formula & symmetry & system & method & remark & result \\
\hline
Fe$_2$Pt$_3$V & - & (110) film, t$_{film}$ ≈ 8 Å, surface ∥ parent {110}_tet, Os replacing the outermost Fe & PBEsol & doubtful & N(E) within ~0.2 eV of E$_F$ 1.164 states/eV per atom; spin polarization near the Fermi level -4.48 %; highest spin moment of any atom 2.649 μ_B \\
triclinic silica & P1, no. 1 & O-site N (site 7 of 8), sublattice concentration 1/16 & PBEsol & - & total spin moment per cell 1 μ_B; highest spin moment of any atom 0.283 μ_B \\
rhombohedral CoO$_6$RuSr$_3$ & R-3c, no. 167 & Ru-site Nb, sublattice concentration 1/4 & r2SCAN & - & substitution energy E$_{sub}$ -5.6 eV \\
trigonal Ag$_6$Ca$_2$Zn & P-3m1, no. 164 & Ag-site Cu, sublattice concentration 1/18 & HSE06 & - & N(E) within ~0.4 eV of E$_F$ 0.296 states/eV per atom \\